Within RPBE on rescaled r2SCAN geometries, He_i migration in tantalum nitride (P-6m2, no. 187) (remark: not checked against measurements) is found to have a diffusion barrier along [001] without ZPE correction of 1.11 eV and a migration energy E_m along [001] including r2SCAN ZPE of 1.04 eV.

Within r2SCAN+rVV10 on rescaled r2SCAN geometries, O_i migration in ruthenium (P6_3/mmc, no. 194) (remark: the same calculation in r2SCAN missed its lab check on diffusivities; reaching this path from the most stable site may cost more) is found to have a diffusion barrier along [001] without ZPE correction of 1.14 eV and a migration energy E_m along [001] including r2SCAN ZPE of 1.11 eV.

P_i migration in copper dialuminide (I4/mcm, no. 140) was studied in PBEsol on rescaled r2SCAN geometries (remark: not checked against measurements), where its diffusion barrier along [001] without ZPE correction equals 0.38 eV and its migration energy E_m along [001] including r2SCAN ZPE equals 0.36 eV.